Calculated properties

When Sr<sub>5</sub>CaO<sub>6</sub> (space group C2/m, no. 12) ((010) biaxial strain, ε = -3%) is calculated with r2SCAN+D4, the computed E<sub>gap</sub> is 3.6 eV.
We ran r2SCAN+D3(BJ) on ZrGeO<sub>4</sub> (space group P4/nbm, no. 125) and found that its computed E<sub>gap</sub> is 4.2 eV.
When RbTl2TaSe4 (space group I-42m) is calculated with DD-r2SCANH, the computed E<sub>gap</sub> is 3.2 eV.
When K2SnHfSe4 (space group Cmmm) (P2/m order with 62% unlike pairs) is calculated with B1WC, the computed E<sub>gap</sub> is 1.2 eV.
When InGaAlTe<sub>3</sub> (space group Cm, no. 8) ((001) biaxial strain, ε = +2.4%) is calculated with HSE06+D3, the computed E<sub>gap</sub> is 1.8 eV.
We ran GGA-PBEsol on HgZnS2 (space group P63mc) and found that its computed E<sub>gap</sub> is 0.4 eV.
We ran GW (G0W0 from r2SCAN) on Ba3ZnP2O (space group P4/mmm) and found that its computed E<sub>gap</sub> is 1.4 eV.
We ran HSEsol on Ga<sub>5</sub>H<sub>9</sub> (space group I4mm, no. 107) and found that its computed E<sub>gap</sub> is 3.3 eV.
We ran CAM-B3LYP on Te<sub>2</sub>O<sub>2</sub>SeS (space group Pm, no. 6) ((001) biaxial strain, ε = -2%) and found that its computed E<sub>gap</sub> is 5.1 eV.
When Li<sub>2</sub>LaSbTe<sub>3</sub>S (space group Pm, no. 6) is calculated with r2SCANh, the computed E<sub>gap</sub> is 1.6 eV.
We ran rev-vdW-DF2 on Nb<sub>4</sub>ZrC<sub>3</sub> (space group P6<sub>3</sub>/mmc, no. 194) and found that its computed E<sub>gap</sub> is 0.0 eV.
We ran GGA-PBEsol on VFeCoGa (space group P4/nmm) and found that its computed E<sub>gap</sub> is 0.0 eV.
When KZn4P3 (space group R-3m) is calculated with HSE06 hybrid DFT, the computed E<sub>gap</sub> is 1.1 eV.
When a 2D form of CdBr<sub>2</sub> (ε<sub>yy</sub> = +2%, other strain components zero, y in-plane and ⊥ shortest lattice vector) is calculated with HSE06 hybrid DFT, the computed E<sub>gap</sub> is 4.2 eV.
When In<sub>2</sub>TiF<sub>6</sub> (space group P-3m1, no. 164) (uniaxial ε_[1-100] = +2.4%, ε<sub>⊥</sub> = 0) is calculated with HSE06 hybrid DFT, the computed E<sub>gap</sub> is 3.7 eV.
When La<sub>2</sub>Zn<sub>5</sub>Al<sub>3</sub> (space group P-4m2, no. 115) (under 3 GPa pressure) is calculated with HSE06 hybrid DFT, the computed E<sub>gap</sub> is 0.0 eV.
When unstrained HgSe (F-43m) is measured, the band gap is 0.0 eV (zero-gap material). We ran r2SCAN meta-GGA on zinc-blende HgSe (space group F-43m) (+3% shear strain between [001] and [110]) and found that its computed E<sub>gap</sub> is 0.0 eV.
We ran HSE06 hybrid DFT on Cd<sub>3</sub>Al<sub>2</sub>O<sub>6</sub> (space group R3m, no. 160) (with the lattice vectors of Mg<sub>3</sub>Al<sub>2</sub>O<sub>6</sub>) and found that its computed E<sub>gap</sub> is 1.9 eV.
When V<sub>2</sub>GaC MAX phase ((0001) biaxial strain, ε = -1%) is calculated with HSE06 hybrid DFT, the computed E<sub>gap</sub> is 0.0 eV.
We ran r2SCAN meta-GGA on FeCo<sub>4</sub>In<sub>5</sub> (space group P4/mmm, no. 123) and found that its computed E<sub>gap</sub> is 0.0 eV.
We ran DSH on Na2MgSnS4 (space group I-42m) and found that its computed E<sub>gap</sub> is 3.9 eV.
We ran r2SCAN meta-GGA on Cu<sub>5</sub>InF<sub>8</sub> (space group R-3m, no. 166) and found that its computed E<sub>gap</sub> is 0.0 eV.
When Zn<sub>4</sub>N<sub>2</sub>Se (space group Cmcm, no. 63) is calculated with DFT-LDA, the computed E<sub>gap</sub> is 0.0 eV.
When MgVSbO<sub>6</sub> (space group Cm, no. 8) is calculated with HSE06 hybrid DFT, the computed E<sub>gap</sub> is 3.5 eV.
We ran DFT-LDA on MnGeSe<sub>4</sub> (space group P2/m, no. 10) ((100)-layered antiferromagnetic order) and found that its computed E<sub>gap</sub> is 0.0 eV.
We ran GGA-PBEsol on Na4IrS4 (space group C2/m) (remark: not the ground state) and found that its computed E<sub>gap</sub> is 0.0 eV.
We ran HSE06 hybrid DFT on C12O12Ru4S4 (space group I-43m) and found that its computed E<sub>gap</sub> is 3.5 eV.
We ran DFT-LDA on Ti<sub>2</sub>VNi<sub>3</sub> (space group R-3m, no. 166) (under uniaxial strain of -1% in the [1-100] direction) and found that its computed E<sub>gap</sub> is 0.0 eV.
We ran LDA+SOC on UCoP<sub>2</sub> (space group P4/nmm, no. 129) (under uniaxial strain of +3% in the [001] direction) and found that its computed E<sub>gap</sub> is 0.0 eV.
We ran HSE06 hybrid DFT on CaGa4O7 (space group C2/c) (+1% uniaxial strain along [010]) and found that its computed E<sub>gap</sub> is 4.4 eV.
When Sc4SeS2 (space group R-3m) is calculated with HISS, the computed E<sub>gap</sub> is 0.0 eV.
We ran HSE06 hybrid DFT on CdLaAu<sub>2</sub>Zn<sub>2</sub> (space group P-3m1, no. 164) (under uniaxial strain of +0.75% in the [11-20] direction) and found that its computed E<sub>gap</sub> is 0.0 eV.